{"compound": "rhombohedral Ir₂CuAl₄", "space_group": "R3̄m", "system": "(0001) slab, 13.3 Å thick layer", "method": "LDA", "remark": "doubtful: the k-mesh, or the interpolation on it, may be too coarse", "density of states within about 0.2 eV of the Fermi level [states/eV per atom]": 0.272}